{"compound": "Σ3 (110) twist boundary in copper with oxygen replacing the host atom at the large-volume site", "method": "PET-MAD (a learned potential)", "segregation energy per defect [eV]": -0.367, "excess free volume [angstrom]": 0.739}
{"compound": "Σ3(112) copper grain boundary with sulfur in interstice 1, oxygen in interstice 2 and another oxygen atom replacing the host atom at the tight site", "method": "r²SCAN (our DFT code, relaxing)", "segregation energy per defect [eV]": -0.756, "grain boundary formation energy [J m⁻²]": -1.65, "excess free volume [angstrom]": 2.06}
{"compound": "Σ5(310) CSL boundary in Mo decorated with S at interstice no. 1", "method": "PET-MAD (a learned potential, grain ang: 18, relaxed ang: 12)", "segregation energy per defect [eV]": -2.58, "grain boundary formation energy [J m⁻²]": -0.997, "excess free volume [angstrom]": 0.748}
{"compound": "S-doped Σ7(0001) Ru twist boundary (spacious substitutional site)", "method": "r2SCAN meta-GGA", "segregation energy per defect [eV]": -1.65, "grain boundary formation energy [J m⁻²]": 0.586, "excess free volume [angstrom]": 0.402, "specific GB resistivity γ [fΩ m²]": 0.6058}
{"compound": "Σ11(332) GB in Ir with interstitial C at site 1", "method": "PET-MAD (a learned potential)", "segregation energy per defect [eV]": -1.04, "grain boundary formation energy [J m⁻²]": 0.766, "excess free volume [angstrom]": 0.413}
{"compound": "Σ11(113) iridium boundary with its compressed lattice site occupied by Si solute", "method": "r2SCAN meta-GGA", "segregation energy per defect [eV]": -0.331, "grain boundary formation energy [J m⁻²]": 0.165, "excess free volume [angstrom]": 1.20, "specific GB resistivity γ [fΩ m²]": 1.049}
{"compound": "Cu Σ11(113) GB + S_Cu (loose site, 2× cell)", "method": "PET-MAD (a learned potential)", "segregation energy per defect [eV]": -0.118, "excess free volume [angstrom]": 0.835}
{"compound": "a Σ5(210) grain boundary in Rh with S in hole 1 and B in hole 2", "method": "PET-MAD (a learned potential)", "segregation energy per defect [eV]": -1.27, "grain boundary formation energy [J m⁻²]": -1.15, "excess free volume [angstrom]": 1.46}
{"compound": "Rh Σ3(111) GB with interstitial H at site 1", "method": "LDA (Quantum ESPRESSO, on a learned potential's structure, mesh ang: 48)", "segregation energy per defect [eV]": -0.0310, "grain boundary formation energy [J m⁻²]": 0.0107}
{"compound": "a Σ27(115) grain boundary in Rh with F for its roomy atom and Cl for its tight atom", "method": "PET-MAD (a learned potential)", "segregation energy per defect [eV]": -1.25, "grain boundary formation energy [J m⁻²]": -0.871, "excess free volume [angstrom]": 1.90}
{"compound": "Σ5(310) Mo grain boundary with B at interstitial site 1 and Cl at the loose substitutional site", "method": "PET-MAD (a learned potential)", "segregation energy per defect [eV]": -2.26, "grain boundary formation energy [J m⁻²]": -2.96, "excess free volume [angstrom]": 1.62}
{"compound": "a Σ7(123) grain boundary in Mo with O in hole 3", "method": "PET-MAD (a learned potential)", "segregation energy per defect [eV]": -2.26, "grain boundary formation energy [J m⁻²]": -0.206, "excess free volume [angstrom]": 0.496}